Computed values

RPBE//rev-vdW-DF2 run on CH3C(CH2)CH2(ads) → CH3C(CH)CH2(ads) + H(ads) on Al3Sc(111) with mixed Al/Sc termination (remark: not checked against measurements) finished: reaction energy (each species adsorbed separately) = -0.11 eV
r2SCAN+rVV10//PBE0-D3(BJ) run on gas-phase reaction Ru(acac)2(CO)2 → Ru(acac)2(CO) + CO, acac: acetylacetonate (remark: the same calculation in ωB97M-V missed its lab check) finished: reaction enthalpy at 298 K = 200.2 kJ/mol
r²SCAN run on Si in Fd-3m, Si-site Ge impurity at the Frank partial bounding an extrinsic stacking fault, Burgers vector 1/3⟨111⟩, line along ⟨110⟩, fault plane (111), core structure: 5/7 ring, with every atom fourfold, one defect per 15.4 Å of line finished: distance from Ge to its nearest atom (at the core, charge 0) = 2.42 Å, Löwdin charge of Ge (at the core, charge 0) = -0.08 e, distance of its best site from the core's centre (charge 0) = 3.7 Å, excess Voronoi volume of its best site in the clean core (charge 0) = 10.2 %
r2SCAN+rVV10//rev-vdW-DF2 run on CO adsorbed on Co(0001) (remark: the same calculation in rev-vdW-DF2 missed its lab check) finished: adsorption energy (negative if bound) = -1.69 eV, formation energy (against CH4(g), H2O(g) and H2(g)) = 1.38 eV
HSE06 ΔSCF on r2SCAN+rVV10 geometries run on Al2O3(0001) (α phase, clean surface), surface Al atom (bonded to 3 O, and to O of the adsorbate; 0.2 Å above the adsorbate-free surface's top heavy atom) beside intact adsorbed acetylacetone (enol), coverage 0.73 per nm² (remark: at best metastable, as a reacted form is lower) finished: core-level Al 2p3/2 binding-energy shift (relative to the substrate's own line) = 0.50 eV
r²SCAN run on ordered Hf0.5Zr0.5O2 in Pc, complex of a nitrogen substitutional on oxygen and an oxygen vacancy (NO–VO), polar orthorhombic phase, Hf and Zr in alternate (001) planes, charge +3, on the O site with 2 Hf at 2.04 to 2.14 Å and 1 Zr at 2.17 Å and the O site with 2 Zr at 2.03 to 2.16 Å and 1 Hf at 2.13 Å (remark: such values missed their lab check, which had only other elements) finished: initial-state Zr 3d binding-energy shift from the perfect crystal (one atom 2.4 Å from the defect's centre) = 0.44 eV, initial-state Zr 3d binding-energy shift from the perfect crystal (one atom 3.6 Å from the defect's centre) = 0.46 eV, initial-state Zr 3d binding-energy shift from the perfect crystal (one atom 3.8 Å from the defect's centre) = 0.38 eV
scalar-relativistic ωB97M-V run on single gas-phase pair of neutral Cr and Ir atoms, lowest electronic state found, classical scattering by the repulsive part of the potential, by centre-of-mass energy (remark: not checked against measurements) finished: momentum-transfer cross section (at 100 eV) = 3.99 Å², momentum-transfer cross section (at 300 eV) = 2.65 Å², momentum-transfer cross section (at 1000 eV) = 1.55 Å², momentum-transfer cross section (at 3000 eV) = 0.852 Å²
HSE06 on r2SCAN geometries run on Si3Ge (P-4m2) with P on 12.5% of the Ge sites (1.5×10²¹ cm⁻³), ordered alloy, periodic array of neutral dopants, at the undoped r2SCAN lattice, no spin-orbit coupling (remark: not checked against measurements; the sampled k-points may miss some valleys) finished: Fermi level above the conduction band edge (undoped host with as many electrons in jellium) = 0.549 eV
transition-state theory with Eckart tunneling on PBE0-D3(BJ)//ωB97X-D3(BJ) run on gas-phase protolysis Ni(CH2CHCH2)Cp + N2H4 → Ni(CH2CHCH2)(NH2NH) + CpH (remark: the same calculation in ωB97M-V missed its lab check on rates) finished: log10 of the rate constant in cm³ molecule⁻¹ s⁻¹ (100 °C, high-pressure limit) = -27.7, log10 of the rate constant in cm³ molecule⁻¹ s⁻¹ (200 °C, high-pressure limit) = -24.9, log10 of the rate constant in cm³ molecule⁻¹ s⁻¹ (300 °C, high-pressure limit) = -23.0, log10 of the rate constant in cm³ molecule⁻¹ s⁻¹ (400 °C, high-pressure limit) = -21.6
PBEsol run on polar orthorhombic (Pca21) ZrO2 with Al on 6.25% of the cation sites and compensating vacancies on 1.56% of the O sites, clamped to the polar phase's (111) plane at 0% biaxial strain, in its own lowest orientation, one quasi-random Zr30Al2O63 cell (remark: not checked against measurements) finished: shortest edge of the pseudocubic cell = 5.034 Å, middle edge of the pseudocubic cell = 5.047 Å, longest edge of the pseudocubic cell = 5.246 Å
r2SCAN+rVV10 run on clean W(110) surface, reaction CoCp(CO)2 → C7H4CoO2* + H* (by C-H scission; CoCp(CO)2 = dicarbonyl(cyclopentadienyl)cobalt), 1.13 nm² cell finished: Bader charge of the reacting W atom at the transition state = 0.27 e, Bader charge of the reacting C atom at the transition state = -0.34 e, Bader charge of the reacting H atom at the transition state = -0.09 e
r2SCAN+rVV10//rev-vdW-DF2 run on Ti(CH3)* dissociation to Ti* + CH3* over N/Ti-terminated TiN(100) (remark: this method puts whole depositions too far uphill) finished: reaction energy (each species adsorbed separately) = 1.10 eV